First-principles data

Ge49Sb18Se33 glass was studied in r²SCAN+rVV10 (remark: a learned potential made the glass; this method failed its lab check; its conductivities tend to be low), where its Allen-Feldman thermal conductivity at 100 K equals 0.182 W/m-K, its Allen-Feldman thermal conductivity at 150 K equals 0.194 W/m-K, its Allen-Feldman thermal conductivity at 200 K equals 0.199 W/m-K, its Allen-Feldman thermal conductivity at 250 K equals 0.202 W/m-K, its Allen-Feldman thermal conductivity at 400 K equals 0.205 W/m-K and its Allen-Feldman thermal conductivity at 500 K equals 0.206 W/m-K.
37.7SnO2-18.2In2O3-32.5ZnO-11.7Ga2O3 glass (mol%) was studied in r²SCAN+rVV10 (remark: a learned potential made the glass; this method failed its lab check; its conductivities tend to be low), where its Allen-Feldman thermal conductivity at 600 K equals 0.905 W/m-K.
Within r²SCAN+rVV10, C53Si31O10H6 glass (mass density 2.655 g cm⁻³) (remark: a learned potential made the glass; this method failed its lab check; its conductivities tend to be low) is found to have an Allen-Feldman thermal conductivity at 100 K of 0.410 W/m-K, an Allen-Feldman thermal conductivity at 150 K of 0.648 W/m-K, an Allen-Feldman thermal conductivity at 200 K of 0.825 W/m-K, an Allen-Feldman thermal conductivity at 250 K of 0.953 W/m-K, an Allen-Feldman thermal conductivity at 400 K of 1.16 W/m-K and an Allen-Feldman thermal conductivity at 500 K of 1.23 W/m-K.
Within r²SCAN+rVV10, amorphous As33Ag17S50 (remark: a learned potential made the glass; this method failed its lab check; its conductivities tend to be low) is found to have an Allen-Feldman thermal conductivity at 100 K of 0.179 W/m-K, an Allen-Feldman thermal conductivity at 150 K of 0.195 W/m-K, an Allen-Feldman thermal conductivity at 200 K of 0.203 W/m-K, an Allen-Feldman thermal conductivity at 250 K of 0.207 W/m-K, an Allen-Feldman thermal conductivity at 400 K of 0.213 W/m-K and an Allen-Feldman thermal conductivity at 500 K of 0.214 W/m-K.
37.2Al2O3-54SiO2-8.8P2O5 glass (mol%) was studied in r²SCAN+rVV10 (remark: a learned potential made the glass; this method failed its lab check; its conductivities tend to be low), where its Allen-Feldman thermal conductivity at 600 K equals 1.20 W/m-K.
amorphous In16P12Te72 was studied in r²SCAN+rVV10 (remark: a learned potential made the glass; this method failed its lab check; its conductivities tend to be low), where its Allen-Feldman thermal conductivity at 100 K equals 0.123 W/m-K, its Allen-Feldman thermal conductivity at 150 K equals 0.127 W/m-K, its Allen-Feldman thermal conductivity at 200 K equals 0.129 W/m-K, its Allen-Feldman thermal conductivity at 250 K equals 0.130 W/m-K, its Allen-Feldman thermal conductivity at 400 K equals 0.130 W/m-K and its Allen-Feldman thermal conductivity at 500 K equals 0.131 W/m-K.
85.1TiO2-11.5Nb2O5-3.4Bi2O3 glass (mol%) was studied in r²SCAN+rVV10 (remark: a learned potential made the glass; this method failed its lab check; its conductivities tend to be low), where its Allen-Feldman thermal conductivity at 600 K equals 1.23 W/m-K.
H25.97N37.66Si36.36 glass (mass density 2.3 g cm⁻³) was studied in r²SCAN+rVV10 (remark: a learned potential made the glass; this method failed its lab check; its conductivities tend to be low), where its Allen-Feldman thermal conductivity at 600 K equals 1.07 W/m-K.
Si0.68Mg0.32O0.84N0.56 glass was studied in r²SCAN+rVV10 (remark: a learned potential made the glass; this method failed its lab check; its conductivities tend to be low), where its Allen-Feldman thermal conductivity at 100 K equals 0.491 W/m-K, its Allen-Feldman thermal conductivity at 150 K equals 0.746 W/m-K, its Allen-Feldman thermal conductivity at 200 K equals 0.929 W/m-K, its Allen-Feldman thermal conductivity at 250 K equals 1.06 W/m-K, its Allen-Feldman thermal conductivity at 400 K equals 1.28 W/m-K and its Allen-Feldman thermal conductivity at 500 K equals 1.36 W/m-K.
91.9HfO2-8.1Y2O3 glass (mol%) was studied in r²SCAN+rVV10 (remark: a learned potential made the glass; this method failed its lab check; its conductivities tend to be low), where its Allen-Feldman thermal conductivity at 100 K equals 0.425 W/m-K, its Allen-Feldman thermal conductivity at 150 K equals 0.585 W/m-K, its Allen-Feldman thermal conductivity at 200 K equals 0.705 W/m-K, its Allen-Feldman thermal conductivity at 250 K equals 0.791 W/m-K, its Allen-Feldman thermal conductivity at 400 K equals 0.929 W/m-K and its Allen-Feldman thermal conductivity at 500 K equals 0.971 W/m-K.
Within r²SCAN+rVV10, 87HfO2-13ZrO2 glass (mol%) (remark: a learned potential made the glass; this method failed its lab check; its conductivities tend to be low) is found to have an Allen-Feldman thermal conductivity at 600 K of 1.03 W/m-K.
51.5Nb2O5-48.5TiO2 glass (mol%) was studied in r²SCAN+rVV10 (remark: a learned potential made the glass; this method failed its lab check; its conductivities tend to be low), where its Allen-Feldman thermal conductivity at 600 K equals 1.02 W/m-K.
Within r²SCAN+rVV10, Sb34Ge15Se51 glass (remark: a learned potential made the glass; this method failed its lab check; its conductivities tend to be low) is found to have an Allen-Feldman thermal conductivity at 100 K of 0.142 W/m-K, an Allen-Feldman thermal conductivity at 150 K of 0.150 W/m-K, an Allen-Feldman thermal conductivity at 200 K of 0.153 W/m-K, an Allen-Feldman thermal conductivity at 250 K of 0.155 W/m-K, an Allen-Feldman thermal conductivity at 400 K of 0.157 W/m-K and an Allen-Feldman thermal conductivity at 500 K of 0.157 W/m-K.
8.9Ta2O5-16.8ZrO2-2.8La2O3-71.5TeO2 glass (mol%) was studied in r²SCAN+rVV10 (remark: a learned potential made the glass; this method failed its lab check; its conductivities tend to be low), where its Allen-Feldman thermal conductivity at 100 K equals 0.307 W/m-K, its Allen-Feldman thermal conductivity at 150 K equals 0.400 W/m-K, its Allen-Feldman thermal conductivity at 200 K equals 0.466 W/m-K, its Allen-Feldman thermal conductivity at 250 K equals 0.514 W/m-K, its Allen-Feldman thermal conductivity at 400 K equals 0.593 W/m-K and its Allen-Feldman thermal conductivity at 500 K equals 0.618 W/m-K.
Within r²SCAN+rVV10, Al0.72Si0.28O0.82N0.547 glass (remark: a learned potential made the glass; this method failed its lab check; its conductivities tend to be low) is found to have an Allen-Feldman thermal conductivity at 100 K of 0.535 W/m-K, an Allen-Feldman thermal conductivity at 150 K of 0.856 W/m-K, an Allen-Feldman thermal conductivity at 200 K of 1.10 W/m-K, an Allen-Feldman thermal conductivity at 250 K of 1.28 W/m-K, an Allen-Feldman thermal conductivity at 400 K of 1.59 W/m-K and an Allen-Feldman thermal conductivity at 500 K of 1.69 W/m-K.
Within r²SCAN+rVV10, Sb10Se90 glass (remark: a learned potential made the glass; this method failed its lab check; its conductivities tend to be low) is found to have an Allen-Feldman thermal conductivity at 100 K of 0.122 W/m-K, an Allen-Feldman thermal conductivity at 150 K of 0.127 W/m-K, an Allen-Feldman thermal conductivity at 200 K of 0.129 W/m-K, an Allen-Feldman thermal conductivity at 250 K of 0.130 W/m-K, an Allen-Feldman thermal conductivity at 400 K of 0.132 W/m-K and an Allen-Feldman thermal conductivity at 500 K of 0.132 W/m-K.
Within r²SCAN+rVV10, Hf0.52Sc0.48O0.704N0.704 glass (remark: a learned potential made the glass; this method failed its lab check; its conductivities tend to be low) is found to have an Allen-Feldman thermal conductivity at 600 K of 1.00 W/m-K.
amorphous Ta44Si31Hf25 oxide was studied in r²SCAN+rVV10 (remark: a learned potential made the glass; this method failed its lab check; its conductivities tend to be low), where its Allen-Feldman thermal conductivity at 600 K equals 0.742 W/m-K.
Si88H12 glass (mass density 2.258 g cm⁻³) was studied in r²SCAN+rVV10 (remark: a learned potential made the glass; this method failed its lab check; its conductivities tend to be low), where its Allen-Feldman thermal conductivity at 600 K equals 0.738 W/m-K.
Within r²SCAN+rVV10, 65Al2O3-35La2O3 glass (mol%) (remark: a learned potential made the glass; this method failed its lab check; its conductivities tend to be low) is found to have an Allen-Feldman thermal conductivity at 600 K of 1.09 W/m-K.
Within r²SCAN+rVV10, 52.4In2O3-29ZnO-8.9Ga2O3-9.7SiO2 glass (mol%) (remark: a learned potential made the glass; this method failed its lab check; its conductivities tend to be low) is found to have an Allen-Feldman thermal conductivity at 100 K of 0.443 W/m-K, an Allen-Feldman thermal conductivity at 150 K of 0.580 W/m-K, an Allen-Feldman thermal conductivity at 200 K of 0.673 W/m-K, an Allen-Feldman thermal conductivity at 250 K of 0.736 W/m-K, an Allen-Feldman thermal conductivity at 400 K of 0.831 W/m-K and an Allen-Feldman thermal conductivity at 500 K of 0.858 W/m-K.
Si16Se73Te11 glass was studied in r²SCAN+rVV10 (remark: a learned potential made the glass; this method failed its lab check; its conductivities tend to be low), where its Allen-Feldman thermal conductivity at 100 K equals 0.120 W/m-K, its Allen-Feldman thermal conductivity at 150 K equals 0.125 W/m-K, its Allen-Feldman thermal conductivity at 200 K equals 0.128 W/m-K, its Allen-Feldman thermal conductivity at 250 K equals 0.129 W/m-K, its Allen-Feldman thermal conductivity at 400 K equals 0.131 W/m-K and its Allen-Feldman thermal conductivity at 500 K equals 0.131 W/m-K.
Within r²SCAN+rVV10, amorphous Hf67Si28Al5 oxynitride with 50% N (remark: a learned potential made the glass; this method failed its lab check; its conductivities tend to be low) is found to have an Allen-Feldman thermal conductivity at 600 K of 0.853 W/m-K.
58SiO2-30GeO2-12ZrO2 glass (mol%) was studied in r²SCAN+rVV10 (remark: a learned potential made the glass; the cells have voids; this method failed its lab check; its conductivities tend to be low), where its Allen-Feldman thermal conductivity at 100 K equals 0.395 W/m-K, its Allen-Feldman thermal conductivity at 150 K equals 0.512 W/m-K, its Allen-Feldman thermal conductivity at 200 K equals 0.587 W/m-K, its Allen-Feldman thermal conductivity at 250 K equals 0.639 W/m-K, its Allen-Feldman thermal conductivity at 400 K equals 0.732 W/m-K and its Allen-Feldman thermal conductivity at 500 K equals 0.767 W/m-K.
Within r²SCAN+rVV10, C61B19H12N8 glass (mass density 2.647 g cm⁻³) (remark: a learned potential made the glass; the glass is under strong stress; this method failed its lab check; its conductivities tend to be low) is found to have an Allen-Feldman thermal conductivity at 600 K of 2.76 W/m-K.
33.3Bi2O3-48PbO-18.7ZrO2 glass (mol%) was studied in r²SCAN+rVV10 (remark: a learned potential made the glass; the cells have voids; this method failed its lab check; its conductivities tend to be low), where its Allen-Feldman thermal conductivity at 100 K equals 0.222 W/m-K, its Allen-Feldman thermal conductivity at 150 K equals 0.294 W/m-K, its Allen-Feldman thermal conductivity at 200 K equals 0.346 W/m-K, its Allen-Feldman thermal conductivity at 250 K equals 0.381 W/m-K, its Allen-Feldman thermal conductivity at 400 K equals 0.433 W/m-K and its Allen-Feldman thermal conductivity at 500 K equals 0.448 W/m-K.
amorphous Ge22Sb5Te49Se24 was studied in r²SCAN+rVV10 (remark: a learned potential made the glass; this method failed its lab check; its conductivities tend to be low), where its Allen-Feldman thermal conductivity at 100 K equals 0.116 W/m-K, its Allen-Feldman thermal conductivity at 150 K equals 0.120 W/m-K, its Allen-Feldman thermal conductivity at 200 K equals 0.122 W/m-K, its Allen-Feldman thermal conductivity at 250 K equals 0.122 W/m-K, its Allen-Feldman thermal conductivity at 400 K equals 0.123 W/m-K and its Allen-Feldman thermal conductivity at 500 K equals 0.124 W/m-K.
Within r²SCAN+rVV10, Al0.8Si0.2O0.64N0.64 glass (remark: a learned potential made the glass; this method failed its lab check; its conductivities tend to be low) is found to have an Allen-Feldman thermal conductivity at 100 K of 0.542 W/m-K, an Allen-Feldman thermal conductivity at 150 K of 0.874 W/m-K, an Allen-Feldman thermal conductivity at 200 K of 1.13 W/m-K, an Allen-Feldman thermal conductivity at 250 K of 1.31 W/m-K, an Allen-Feldman thermal conductivity at 400 K of 1.63 W/m-K and an Allen-Feldman thermal conductivity at 500 K of 1.73 W/m-K.
Sb23Ge14Se63 glass was studied in r²SCAN+rVV10 (remark: a learned potential made the glass; this method failed its lab check; its conductivities tend to be low), where its Allen-Feldman thermal conductivity at 100 K equals 0.132 W/m-K, its Allen-Feldman thermal conductivity at 150 K equals 0.140 W/m-K, its Allen-Feldman thermal conductivity at 200 K equals 0.144 W/m-K, its Allen-Feldman thermal conductivity at 250 K equals 0.145 W/m-K, its Allen-Feldman thermal conductivity at 400 K equals 0.147 W/m-K and its Allen-Feldman thermal conductivity at 500 K equals 0.148 W/m-K.
amorphous Ge22Te46Se32 was studied in r²SCAN+rVV10 (remark: a learned potential made the glass; this method failed its lab check; its conductivities tend to be low), where its Allen-Feldman thermal conductivity at 100 K equals 0.119 W/m-K, its Allen-Feldman thermal conductivity at 150 K equals 0.123 W/m-K, its Allen-Feldman thermal conductivity at 200 K equals 0.125 W/m-K, its Allen-Feldman thermal conductivity at 250 K equals 0.126 W/m-K, its Allen-Feldman thermal conductivity at 400 K equals 0.127 W/m-K and its Allen-Feldman thermal conductivity at 500 K equals 0.127 W/m-K.
Within r²SCAN+rVV10, Ge30P10S40Se20 glass (remark: a learned potential made the glass; this method failed its lab check; its conductivities tend to be low) is found to have an Allen-Feldman thermal conductivity at 100 K of 0.166 W/m-K, an Allen-Feldman thermal conductivity at 150 K of 0.183 W/m-K, an Allen-Feldman thermal conductivity at 200 K of 0.191 W/m-K, an Allen-Feldman thermal conductivity at 250 K of 0.195 W/m-K, an Allen-Feldman thermal conductivity at 400 K of 0.201 W/m-K and an Allen-Feldman thermal conductivity at 500 K of 0.202 W/m-K.
Within r²SCAN+rVV10, amorphous Ge6Se49Te45 (remark: a learned potential made the glass; this method failed its lab check; its conductivities tend to be low) is found to have an Allen-Feldman thermal conductivity at 100 K of 0.128 W/m-K, an Allen-Feldman thermal conductivity at 150 K of 0.132 W/m-K, an Allen-Feldman thermal conductivity at 200 K of 0.134 W/m-K, an Allen-Feldman thermal conductivity at 250 K of 0.135 W/m-K, an Allen-Feldman thermal conductivity at 400 K of 0.136 W/m-K and an Allen-Feldman thermal conductivity at 500 K of 0.136 W/m-K.